A vacancy of O next to interstitial H in bixbyite In2O3 (Ia-3) (net spin 1 μB at charge +2 and 0 μB at charge +1, in a metastable form at charge +2) was studied in DD-r²SCAN (remark: one charge is never the lowest (negative U); the pair isn't bound at some charges; one vibration describes it poorly; from an extrapolated curve; such values missed their lab check), where its S (q = +2, from the q = +1 geometry) equals 25 and its S (q = +1, from the q = +2 geometry) equals 32.
A C atom (bonded to 3 H and C; one of 2 alike) of intact adsorbed SiMe3(NEt2) on clean Ru(0001) (at a coverage of 0.99/nm²) was studied in r²SCAN ΔSCF on r²SCAN+rVV10 geometries (remark: not checked against measurements), where its initial-state part of the C 1s shift (relative to C bonded to 3 H and C in gaseous SiMe3(NEt2), after adding the adsorbate-free surface's work function) equals 1.99 eV.
HfO₂ (polar orthorhombic Pca2₁) doped with La on 6.25% of the cation sublattice and charge-balanced by vacancies on 1.56% of O sites ((111)-oriented film at 0% biaxial strain, single Hf₃₀La₂O₆₃ special quasirandom structure) was studied in DFT-LDA (remark: not checked against measurements), where its cell length a equals 5.207 angstrom, its lattice constant b equals 5.004 angstrom and its c-axis lattice constant equals 5.048 angstrom.
Within GGA-PBEsol, an anatase TiO₂ supercell of 8 formula units with 2 Ga and 1 Mo substituting for Ti (most stable configuration found, fully relaxed cell, monoclinic Cm, parent anatase axes with a ≤ b, monodomain, constant strain, T = 0 K) (remark: the same calculation in r2SCAN+rVV10 missed its lab check) is found to have a large-signal permittivity along b over ±1 MV/cm of 45.3, an induced polarisation along the b axis at 1 MV/cm, in the stiffer sense of 3.85 μC/cm2, a charged energy density for a b-axis field of 1 MV/cm with the dielectrically stiffer polarity of 1.89 J/cm³, a ΔP_b from 0 to 1 MV/cm (E ∥ b, softer sense) of 4.00 μC/cm2 and a volumetric capacitive energy density at 1 MV cm⁻¹ along b, for the field sign giving the larger induced polarization of 1.98 J/cm³.
a shorted MIM capacitor with a wurtzite AlN(0001) layer and LaNiO₃(001) electrodes (LaO termination) (8 cation layers in the film, cubic perovskite-type LaNiO₃ strained to the film's in-plane lattice, sharp-interface monodomain model) was studied in r²SCAN+rVV10 (remark: this method missed its lab check; an electrode reconstructed; a band edge is near the Fermi level in r2SCAN+rVV10, so carriers may spill into the film; includes any change in the interface's bonding), where its change in the interfacial barrier E_C − E_F on ferroelectric switching (P away from minus toward the electrode) equals 4.41 eV, its Φ_n(P away from electrode) − Φ_n(P toward electrode), scaled to a thick film equals 5.48 eV and its effective screening length of the electrodes equals 0.179 angstrom.
Within r²SCAN + Boltzmann transport with a constant relaxation time, SrNi₅P₃ (Cmcm, no. 63) (geometry optimized at the r²SCAN level, axis convention a < c < b) (remark: this method missed its lab check on Hall coefficients for a constant mean free path; a component's sign depends on the scattering that is assumed) is found to have a 295 K ordinary Hall coeff. (low field, B along a, − for electrons, + for holes) of 3.97 ×10⁻¹⁰ m³/C, an ordinary R_H (B ∥ b, B → 0, 295 K) of 0.079 ×10⁻¹⁰ m³/C, a low-field ordinary Hall coefficient R_H at 295 K for B ∥ c of 3.32 ×10⁻¹⁰ m³/C and a direction-averaged ordinary low-field Hall coefficient R_H at 295 K (negative for electrons) of 2.46 ×10⁻¹⁰ m³/C.
Within r²SCAN on HSE06 geometries, the germanium vacancy in zinc-blende Si₀.₅Ge₀.₅ (an ordered alloy, charge -2, spin 1, about D2d symmetry) (remark: a lower, rearranged state exists; the state is in doubt) is found to have a net unpaired spin on all germanium atoms combined of 0.64 electrons and a net unpaired spin on all silicon atoms combined of 1.36 electrons.
Within HISS, platinum in an interstitial position in β-Si₃N₄ (spin magnetic moments of 1 and 0 μB in charge states +1 and 0, respectively) (remark: the carrier changes its orbital on the way; one vibration describes it poorly; such barriers missed their lab check, and real ones can be far lower) is found to have a Marcus hole-capture barrier, q = 0 of 0.30 eV.
Within GGA-PBEsol, migration of the Mn_Mo–V_Mo pair in body-centered cubic Mo (path: the lowest for long-range travel) (remark: a rival form or path lies close; a doubtful electronic state; this method missed its lab check) is found to have a migration energy at -1% strain under uniaxial stress along [100], most favorable orientation of 1.121 eV and a migration energy at +1% strain under uniaxial stress along [100], most favorable orientation of 1.136 eV.
The band of the Si-O stretch of OH bonded to Si (mixed with the motion of the slab's own bonds; one mode per cell) at the reacting site after the step O-H* + SiPh(OMe)3 → O-SiPh(OMe)2* + MeOH on amorphous SiO2 with 4.1 OH per nm² (1.5 nm² cell) was studied in GGA-PBEsol (remark: not checked against measurements; one small patch, and a learned potential made the glass; the product may have lower forms; rough, from few k-points), where its total in-plane IR intensity per cell (both components added) equals 150 km/mol.
Within HSE06 + a hydrogenic model with r²SCAN's band mass, an erbium-for-tungsten substitution in tungstenite (WS₂) (P6₃/mmc, no. 194) (remark: the carriers may be the host's own; not checked against measurements; 4f levels left out) is found to have an acceptor ionization energy (−1/0) of 0.09 eV and an E_CBM - E(−1/0) of 1.50 eV.
the surface reaction c-C6(ads) → chain-C6(ads) on CoSi₂(111) with Si termination (chain-C6: a chain of bare carbon atoms, ring-C6: a ring of bare carbon atoms) was studied in harmonic transition-state theory on r²SCAN+rVV10//rev-vdW-DF2 (remark: the same calculation in rev-vdW-DF2 missed its lab check on barriers; the surface itself rearranges), where its log10(k_rev/s⁻¹) at 300 °C equals -4.0.
Within r²SCAN ΔSCF, an In atom (neighbours O at 2.06, 2.07, 2.09, 2.19 and 2.23 Å; nearest metal Zn at 3.00 Å) in amorphous InGaZnO₄ generated with a cooling rate of 3 K/ps (pristine, quenched model 2) (remark: not checked against measurements; a learned potential made the glass) is found to have an In 3d core-level binding energy shift relative to the In average in the defect-free film of -0.07 eV.
gaseous Si(NH2)(NMe2) (name: amido(dimethylamido)silicon) was studied in r²SCAN-D4//ωB97X-D3(BJ) (remark: not checked against measurements), where its vertical ionization potential equals 8.16 eV and its adiabatic ionization potential equals 7.65 eV.
A Zn atom (bonded to 4 O; to 5 O without the defect; 3.86 Å from the defect) at interstitial H (charge -1; as H on metal; nearest metals Zn at 1.7 Å, Zn at 1.7 Å, Zn at 1.8 Å, In at 2.9 Å and Zn at 3.3 Å) in amorphous InGaZnO_x (In/Ga/Zn molar ratio 5/1/6) was studied in HSE06 on r²SCAN geometries (remark: such values missed their lab check; a learned potential made the glass; usually not the lowest form at this charge; includes a lasting rearrangement of the glass), where its ⁶⁷Zn NMR quadrupolar coupling parameter C_Q equals -17.1 MHz.
gaseous WCpH2 (name: (cyclopentadienyl)dihydridotungsten) was studied in B2GP-PLYP-D3(BJ)//ωB97X-D3(BJ) (remark: not checked against measurements; a ground state's spin is unsure), where its vertical ionization potential equals 7.35 eV, its adiabatic ionization potential equals 6.69 eV, its EA (vertical) equals 0.93 eV and its EA (adiabatic) equals 0.93 eV.
An O atom (bonded to 1 In, 2 Ga and 1 Zn; 3.45 Å from the defect) at an O vacancy holding one H (charge -1; as H on metal; the missing O was bonded to 1 Ga and 3 Zn; nearest metals Zn at 1.7 Å, Zn at 1.8 Å, Zn at 2.3 Å, Ga at 2.8 Å and In at 3.5 Å) in amorphous InGaZnO_x (In/Ga/Zn molar ratio 1/2/1) was studied in HSE06 on r²SCAN geometries (remark: such values missed their lab check; a learned potential made the glass; metals trap two of the electrons, and in HSE06 such forms are almost never as stable as charge +1; the sign means little, as η is near 1), where its C_Q (e²qQ/h) of ¹⁷O equals -1.58 MHz.
Within HSE06-D3(BJ)//r²SCAN+rVV10, the reaction SiH4(g) → SiH3* + H* (dissociative adsorption) at the two atoms of one dimer (bare Ge and bare Ge) on otherwise H-covered Ge(001)-2×1 (2.56 nm² cell) (remark: not checked against measurements) is found to have an E_ads before reaction (negative = bound) of -0.45 eV and a reaction energy from separated reactants to product of -1.79 eV.
the reaction TiCp(NH)Cl* → TiCpCl* + NH* on N/Ti-terminated TiN(100) was studied in RPBE//rev-vdW-DF2, where its barrier height from the adsorbed reactant to the transition state equals 2.44 eV.
Within TASK on r²SCAN geometries, heavily doped InP (F-43m) with 1.56% substitution of P by Bi ([Bi] = 3.1×10²⁰ cm⁻³) (regular array of uncharged dopant atoms, r2SCAN+rVV10-optimized cell of the undoped host, spin-orbit effects omitted) (remark: not checked against measurements) is found to have a cell volume times rms matrix element of the dopant potential between conduction states separated by 0.93 Å⁻¹ and lying 0.88 eV from the band edge of 47 eV Å³.
The reaction B2H6(g) → BH3* + BH3(g) (dissociative adsorption; one BH3 stays on the Si atom) at the two atoms of one dimer (bare Si and bare As) on otherwise H-saturated Si(001)(2×1) (periodic surface cell, 2.36 nm²) was studied in HSE06-D3(BJ)//r²SCAN+rVV10 (remark: r2SCAN+rVV10 missed its lab check on barriers; the products lie above the transition state; the saddle may be that of another motion), where its overall barrier height, largest energy difference between any state and a later, higher one, counting desorption equals 1.51 eV.
Cobalt in an interstitial position in α-Al₂O₃ (R3̄c, no. 167) (spin magnetic moments of 1 and 0 μB in charge states 0 and -1, respectively) was studied in HISS (remark: one charge is never the lowest (negative U); a lower electronic state was found; such values missed their lab check), where its lattice relaxation energy in charge state 0, starting from the relaxed structure of charge state -1 equals 2.00 eV and its lattice relaxation energy in charge state -1, starting from the relaxed structure of charge state 0 equals 2.25 eV.
Within r²SCAN+rVV10, P21/c Hf₀.₅Zr₀.₅O₂ with 6.25% of the cations replaced by Ti (-1% biaxial strain relative to the polar phase's (001) plane, lowest-energy orientation for this phase, one Hf₁₅Zr₁₅Ti₂O₆₄ SQS cell) is found to have an effective coordination number of O of 3.4 and an average length of bonds to O of 2.115 angstrom.
A full inhibitor layer of 1-hexyne (bound by BuCCH → C6H9* + ½ H2) on bare Cu(111) (1.48 nm² cell, 6.1 molecules per nm²) was studied in r²SCAN+rVV10, where its maximum pinhole diameter after loss of the most weakly bound molecule equals 2.9 angstrom, its θ_vdW equals 0.98, its maximum opening diameter equals 0.3 angstrom and its mean molecular height above the surface, measured to the topmost atom equals 8.3 angstrom.